Within r²SCAN+rVV10, rhombohedral Ni3S2(10-11)/stannite Cu2CdSnTe4(001) (remark: this method failed a lab check: work of separation) is found to have a work of separation of 0.67 J/m².
Within r²SCAN, (11-21)-oriented Er3Si5 contact on (001)-oriented silicon, with aluminum substituted for silicon at the interface (0.42·10¹⁴ at./cm²) (remark: another sort of site lies lower; an idealized interface; this method failed its lab check) is found to have a segregation energy (from the interior of Si) of -0.99 eV, a segregation energy (from the interior of Er3Si5) of 0.15 eV and a shift of the electron barrier (doped less clean) of -0.01 eV.
Within r²SCAN+rVV10, the ZrC(100)/MoSe2 monolayer junction is found to have a unrelaxed work of separation of 0.574 J/m², a spacing of 3.137 Å, a work function of the contact of 4.008 eV and a change of vacuum level on adding the sheet of 0.152 eV.
Pt(001) on top of C54-type TiSi2(001) was studied in r²SCAN+rVV10, where its spacing equals 1.60 Å.
Within r²SCAN with HSE06 band edges, VSi2 on Si(110), with segregated As (remark: this method failed its lab check) is found to have an electron barrier of 0.48 eV and a hole barrier of 0.64 eV.
Within r²SCAN with HSE06 band edges, LaPt5 on ZnTe(001) (remark: this method failed its lab check) is found to have an electron barrier of 1.36 eV and a hole barrier of 0.60 eV.
Within r²SCAN+rVV10, Pm-3m HoMg(100) on Pbam PbZrO3(001) (remark: this method failed a lab check: work of separation) is found to have a work of separation of 2.17 J/m².
Within r²SCAN+rVV10 with HSE06 band edges, grossite CaAl4O7(110) grown on rhombohedral NaYS2(0001) is found to have a valence offset (film less substrate) of -1.03 eV and a conduction offset (film less substrate) of 1.67 eV.
Within r²SCAN+rVV10, hexagonal YGa2(0001)/tetragonal ZrSiSe(001) is found to have a work of separation of 2.07 J/m², a shortest distance across of 2.83 Å and a contact potential of -1.17 eV.
crystalline YZrN2 on amorphous Al2O3 with 7 O/nm² between them was studied in r²SCAN with HSE06 band edges (remark: a learned potential made the glass; doubtful), where its hole barrier equals 2.241 eV.
Within r²SCAN+rVV10, rhombohedral PdCoO2(0001)/cubic CaO(100) (remark: this method failed a lab check: work of separation) is found to have a work of separation of 1.61 J/m².
gallium replacing silicon at the interface of C54 TiSi2(311) on Si(111) (0.43·10¹⁴ at./cm²) was studied in r²SCAN (remark: the contact is strongly strained; the reference site may not be converged; an idealized interface; this method failed its lab check), where its segregation energy (from the interior of Si) equals -1.03 eV and its segregation energy (from the interior of C54-TiSi2) equals -0.74 eV.
trigonal La2O3(0001) grown on monoclinic MgWO4(010) was studied in r²SCAN+rVV10 with HSE06 band edges, where its valence offset (film less substrate) equals 1.73 eV and its conduction offset (film less substrate) equals 2.19 eV.
Within r²SCAN with HSE06 band edges, the interface between ReSi and AlGaN2(0001) (remark: this method failed its lab check) is found to have an electron barrier of 0.99 eV and a hole barrier of 3.20 eV.
Within r²SCAN+rVV10, C15 YNi2(111)/orthorhombic SiSe2(010) (remark: this method failed a lab check: work of separation) is found to have a work of separation of 2.31 J/m².
orthorhombic CrSBr(001) grown on cubic MgAl2O4(100) was studied in r²SCAN+rVV10 with HSE06 band edges, where its valence offset (film less substrate) equals 2.49 eV and its conduction offset (film less substrate) equals -3.05 eV.
Within HSE06+SOC, InP/Zn0.25Mg0.75Se on InP(110) is found to have a hole barrier from the first layer into the second of 1.156 eV, a calculated first layer's gap of 1.384 eV and a calculated second layer's gap of 3.093 eV.
TiO2(101) (I4_1/amd) grown on cubic CdSe(110) was studied in r²SCAN+rVV10 with HSE06 band edges, where its valence offset (film less substrate) equals -2.43 eV and its conduction offset (film less substrate) equals -0.22 eV.
Within r²SCAN+rVV10, monoclinic Cu2GeS3(010)/rock-salt MgO(100) is found to have a work of separation of 0.46 J/m², a shortest distance across of 1.86 Å and an interface dipole of 1.54 eV.
Within dielectric-dependent PBE0, the InAs–a-Nd0.7Dy0.3O1.5 interface (remark: a learned potential made the glass; this method failed its lab check; 4f levels left out) is found to have a calculated insulator gap of 5.024 eV.
the interface between ScIr and H-terminated diamond(001) was studied in r²SCAN, where its interface energy equals 1.96 J/m².
Within r²SCAN+rVV10 with HSE06 band edges, CoAl(110) on top of SrF2(110) is found to have an electron barrier of 3.39 eV.
cubic V3Sn(110)/bcc Nb(110) was studied in r²SCAN+rVV10, where its work of separation equals 4.79 J/m², its shortest distance across equals 2.31 Å and its contact potential equals -0.88 eV.
tetragonal MnO2(110)/orthorhombic PtGeSe(010) was studied in r²SCAN+rVV10, where its work of separation equals 1.38 J/m², its shortest distance across equals 2.40 Å and its interface dipole equals 1.42 eV.